Computed values

Task: estimate the r²SCAN result for scandium-doped bulk AlN in the graphite-like hexagonal phase (sheets held planar, 16.7% total doping on a cation basis, alternating doped and undoped sheets) (relaxed lattice, Al40Sc8N48 simulation cell) (remark: not checked against measurements).
Answer: energy relative to the wurtzite phase 162.6 meV per formula unit

Q: What does r2SCAN+rVV10 give for an unsupported 6-cation-layer (100) slab cleaved from ferroelectric o-ZrO2 (Pca21) (c as the polar axis, uptake of 1 HCl per surface in a 26 Å² cell) (remark: not checked against measurements)?
A: The mean bond length in cation layer 1 (counted from the surface, mean of both faces) is 2.159 Å, the mean bond length in cation layer 2 (counted from the surface, mean of both faces) is 2.137 Å and the mean bond length in cation layer 3 (counted from the surface, mean of both faces) is 2.143 Å.

Task: estimate the r2SCAN+rVV10 result for free-standing wz-ZnO(11-20) (bulk space group P6_3mc, thickness of 5 cation layers) (bare surfaces) (remark: not checked against measurements).
Answer: polar displacement in the film's middle as a share of the bulk's (along the bulk's direction) 104 %, polar displacement of the cations relative to the anions in the film's middle (in-plane magnitude) 0.649 Å and polar displacement of the cations relative to the anions in the film's middle (out-of-plane magnitude) 0.000 Å

Q: What does r²SCAN give for a B-for-C substitution adjacent to a Cl-for-C substitution in 4H-SiC (4H polytype, charge 0, C1 symmetry, atom: the defect's B, with 4 Si as neighbours)?
A: The on-site force constant (stiffest axis, with all other atoms held) is 31.7 eV/Å², the on-site force constant (middle axis, with all other atoms held) is 27.3 eV/Å² and the on-site force constant (softest axis, with all other atoms held) is 22.7 eV/Å².

Task: estimate the RPBE//rev-vdW-DF2 result for the reaction Ru(EtCp)2* → Ru(cyclo[C(CHCH3)CHCHCHCH])(EtCp)* + H* on Al-terminated RuAl(100) (remark: the reactant is unbound in this method, so this means little).
Answer: activation barrier from the adsorbed reactant 1.53 eV

Task: estimate the HSE06 on r2SCAN geometries result for an O atom (bonded to 3 In and 1 Zn; 2.41 Å from the defect) at interstitial H (charge +1; as a hydroxyl; nearest metals In at 2.6 Å, In at 2.6 Å, Zn at 2.7 Å, Zn at 2.8 Å and Zn at 3.0 Å) in amorphous In-Zn mixed oxide with a molar In-to-Zn ratio of 2:1 (remark: such values missed their lab check; a learned potential made the glass; includes a lasting rearrangement of the glass).
Answer: quadrupole coupling C_Q of ¹⁷O -1.90 MHz

Task: estimate the r2SCAN+rVV10 result for polar orthorhombic (Pca21) ZrO2 with Al on 3.12% of the cation sites and F on 1.56% of the anion sites (fully relaxed, single Zr31AlO63F SQS).
Answer: mean Bader charge of Al 2.60 e, mean Bader charge of Zr 2.69 e, mean Bader charge of O -1.35 e and mean Bader charge of F -0.88 e

Q: What does RPBE//rev-vdW-DF2 give for the formation of MoNBr2* and H* from Mo(NH)Br2* on the Mo/N-terminated β-Mo2N(001) slab (remark: a lower path, on which other bonds change too, may exist)?
A: The activation barrier from the adsorbed reactant is 1.28 eV.

Q: What does r2SCAN+rVV10 give for the B interstitial in wurtzite CdSe?
A: The distance from the B atom to its nearest neighbour, Se (charge +3) is 1.98 Å, the distance from the B atom to its nearest neighbour, Se (charge +1) is 2.10 Å and the distance from the B atom to its nearest neighbour, Se (charge 0) is 1.88 Å.

Q: What does r2SCAN + Landauer transport give for the Σ7 (321)[-111] symmetric tilt grain boundary in L12 Al3Sc (remark: this method missed its lab check on pure metals' clean boundaries)?
A: The specific resistance is 1.87 fΩ m², the mean electron reflection probability is 51.4 % and the Landauer conductance per area is 0.2749 ×10¹⁵ S/m².

Task: estimate the PBEsol on r2SCAN+rVV10 geometries result for an unsupported 6-cation-layer (100) slab cleaved from ferroelectric o-ZrO2 (Pca21) (polar axis c, 1×2 cell, bare, doped with 1 La for Zr and 1 interstitial H per 51 Å² cell, dopants in the middle layers) (remark: not checked against measurements).
Answer: solution energy (taking up hexagonal La2O3 and H2O and giving off monoclinic ZrO2) 0.428 eV per La and magnitude of the change on doping in the vacuum-level step 0.14 eV

Task: estimate the r²SCAN result for an In atom (neighbours O at 2.08, 2.11 and 2.15 Å; nearest metal Zn at 2.70 Å; 2.45 Å from the defect) with the most spin in its sphere at an O vacancy holding one H (charge 0; as H on metal; the missing O was bonded to 1 In, 1 Ga and 2 Zn; nearest metals Ga at 1.8 Å, Zn at 2.3 Å, In at 2.5 Å, Zn at 2.5 Å and Ga at 3.4 Å) in amorphous In-Ga-Zn-O (In:Ga:Zn = 1:1:2) (remark: not checked against measurements; a learned potential made the glass; this method's Ga and In couplings were 30 to 70% too small in two measured radicals; the isotropic part lacks core polarization; this form is never the stable one in HSE06).
Answer: isotropic ¹¹⁵In hyperfine coupling 5385 MHz, principal ¹¹⁵In hyperfine value (smallest in size) 5291 MHz, principal ¹¹⁵In hyperfine value (middle in size) 5295 MHz and principal ¹¹⁵In hyperfine value (largest in size) 5568 MHz

Task: estimate the r²SCAN result for an O atom (bonded to 4 In; 3.50 Å from the defect) at interstitial H (charge -1; as a hydroxyl; nearest metals In at 2.6 Å, In at 2.6 Å, Zn at 2.7 Å, In at 2.8 Å and In at 2.8 Å) in amorphous In-Ga-Zn-O (In:Ga:Zn = 4:1:1) (remark: such values missed their lab check; a learned potential made the glass; metals trap two of the electrons, and in HSE06 such forms are almost never as stable as charge +1; the sign means little, as η is near 1).
Answer: quadrupole coupling C_Q of ¹⁷O -2.69 MHz and field-gradient asymmetry η 1

Task: estimate the r2SCAN with HSE06 band edges result for a Ce-for-Pb substitution in ordered PbZr0.5Ti0.5O3 (No. 160) (site 3a, first shell 9 × O at 2.77 Å on average, μi = μi(elemental)) (remark: not checked against measurements).
Answer: formation energy with Fermi level in mid gap -5.86 eV and most stable charge with Fermi level in mid gap 1 e

Task: estimate the HSE06-D3(BJ)//r2SCAN+rVV10 result for the etch step H(g) → H (on the site's neighbour Si), with none of the surface's bonds parted (the first reaction of H• near the Si-Si back bond of (*Si)2SiH2; once the site has reacted with 1 H2) on hydrogen-passivated Si0.5Ge0.5(100)-2×1 surface with a single H bonded to every dimer atom (at a site with one Si that starts bonded to Si at 2.35, Si at 2.36, Si at 2.39 and Ge at 2.41 Å, 1.22 nm² cell) (remark: its k-points omit Γ, so the gap may be too wide; one random arrangement of the alloy).
Answer: calculated gap of the thin slab with its surface states (before the step) 2.15 eV, highest occupied level of the slab (before the step, relative to vacuum) -5.28 eV, lowest unoccupied level of the slab (before the step, relative to vacuum) -3.13 eV and calculated gap of the thin slab with its surface states (with the products adsorbed) 0.81 eV

Task: estimate the RPBE//r2SCAN+rVV10 result for the reaction Si4H10(g) → Si2H5* + Si2H5* (dissociative adsorption) at the two atoms of one dimer (bare Ge and bare Ge) on H-terminated Ge(001)-(2×1) except at the reaction site (surface supercell of 2.56 nm²) (remark: r2SCAN+rVV10 missed its lab check on barriers).
Answer: activation barrier (from the adsorbed state) 0.77 eV, transition-state energy (relative to the separated reactants) 1.06 eV, reverse barrier 1.97 eV and overall barrier (largest rise from any state to a later one) 1.06 eV

Task: estimate the PBEsol ΔSCF on HSE06 geometries result for an O atom (bonded to 2 Si at 1.62 to 1.68 Å with an angle of 117°; 3.1 Å from the defect's centre; 0.4 Å into the amorphous SiO2 from the interface) at a Ge dangling bond (backed by two Si and one Ge) (charge 0; spin moment 1 μB; 1.4 Å into the Si0.5Ge0.5 from the interface) in a stack of SiO2 on relaxed Si0.5Ge0.5(001) (remark: atoms' shifts narrowly missed their lab check; one small model of the interface; the alloy is an ordered stand-in; the mean of any spin-split line).
Answer: core-level O 1s binding-energy shift (relative to the mean line inside the amorphous SiO2 without the defect) -1.36 eV

Task: estimate the r2SCAN with semicore states result for an O atom (bonded to 1 Ga and 3 Zn at 1.91 to 2.03 Å) in amorphous phase of InGaZnO4 (3 K/ps quench) (defect-free, melt-quenched sample 8) (remark: such values missed their lab check; a learned potential made the glass).
Answer: quadrupole coupling C_Q of ¹⁷O 2.08 MHz

Q: What does DFT-LDA give for La,Gd-codoped polar orthorhombic (Pca2_1) HfO2 with La on 6.25% and Gd on 6.25% of the cation sites and compensating vacancies on 3.12% of the O sites (fully relaxed, single Hf28La2Gd2O62 SQS) (remark: not checked against measurements)?
A: The Hill bulk modulus is 223 GPa and the Hill shear modulus is 86 GPa.

Q: What does r²SCAN give for an O atom (bonded to 4 Zn; 3.89 Å from the defect) at interstitial H (charge -1; as H on metal; nearest metals Zn at 1.6 Å, Zn at 1.7 Å, Zn at 2.7 Å, Zn at 2.7 Å and Zn at 2.8 Å) in amorphous In-Zn mixed oxide with a molar In-to-Zn ratio of 1:5 (remark: such values missed their lab check; a learned potential made the glass; usually not the lowest form at this charge)?
A: The quadrupole coupling C_Q of ¹⁷O is 2.61 MHz and the field-gradient asymmetry η is 0.61.

Q: What does r2SCAN+rVV10 give for a (111) superlattice of perovskite SrTiO3 and LaAlO3 (1 and 1 cation planes in turn, stress-free, space group I-4, pseudocubic axes a ≤ b ≤ c) (remark: this method missed its lab check; its symmetry isn't settled; omits the quantum motion that keeps real SrTiO3 non-polar)?
A: The soft-mode frequency along a is 14 cm-1, the soft-mode frequency along b is 14 cm-1, the soft-mode frequency along c is 143 cm-1, the soft-mode share of the ionic permittivity along a is 0.71, the soft-mode share of the ionic permittivity along b is 0.71 and the soft-mode share of the ionic permittivity along c is 0.26.

Task: estimate the PBEsol + Boltzmann transport with a constant relaxation time result for beta1-Mg3In (cell and coordinates from the r²SCAN meta-GGA) (remark: the same calculation in r2SCAN missed its lab check on Hall coefficients for a constant mean free path).
Answer: ordinary weak-field Hall coefficient at 295 K (negative if electron-like) (field along a) 0.487 ×10⁻¹⁰ m³/C, ordinary weak-field Hall coefficient at 295 K (negative if electron-like) (field along c) -0.553 ×10⁻¹⁰ m³/C and ordinary weak-field Hall coefficient at 295 K (negative if electron-like) (averaged over directions) 0.140 ×10⁻¹⁰ m³/C

Task: estimate the scalar-relativistic r2SCAN result for an isolated pair of neutral O and Se atoms (lowest electronic state found, classical scattering by the repulsive part of the potential, O striking Se at rest, by laboratory energy) (remark: not checked against measurements).
Answer: nuclear stopping cross section (at 120 eV) 83.9 eV Å², nuclear stopping cross section (at 361 eV) 152 eV Å², nuclear stopping cross section (at 1203 eV) 236 eV Å² and nuclear stopping cross section (at 3608 eV) 316 eV Å²

Q: What does r2SCAN ΔSCF on HSE06 geometries give for a C atom (bonded to 1 H at 1.12 Å and 3 Si at 1.91 to 1.96 Å; bonded to the added H; 0.5 Å into the 4H-SiC from the interface at the C face (000-1) of 4H-SiC) at interstitial H (charge +1; at the interface at the C face (000-1) of 4H-SiC) in a stack of SiO2 on the {0001} faces of 4H-SiC (remark: atoms' shifts narrowly missed their lab check; one small model of the interface)?
A: The core-level C 1s binding-energy shift (relative to the mean line inside the 4H-SiC without the defect) is 2.07 eV.